DFT results

[HSE06 ΔSCF on r2SCAN geometries] InGaZnO4 in a low-density amorphous state at 5.53 g/cm³, O atom (of a hydroxyl; neighbours Ga at 1.94 Å (which has 4 O), Zn at 2.00 Å (4 O), In at 2.34 Å (5 O); H at 1.005 Å; 1.0 Å from the defect) at an O vacancy holding two H (charge +2; as one H on metal and a hydroxyl; the missing O was bonded to 2 In and 1 Zn; nearest metals In at 2.1 Å, In at 2.1 Å, Zn at 2.6 Å, Zn at 3.6 Å and Zn at 3.6 Å) (remark: a learned potential made the glass; without the cell's charged background, about 0.2 eV higher per unit of positive charge): O 1s chemical shift in binding energy, referenced to the average of all O sites in the defect-free film = 2.39 eV
[rev-vdW-DF2] CC(O)CHC(CF2)O(a) → CHC(CF2)O(a) + CCO(a) on the copper (111) surface (remark: this method missed its lab check; a lower path, on which other bonds change too, may exist): reaction barrier measured from the adsorbed reactant = 0.79 eV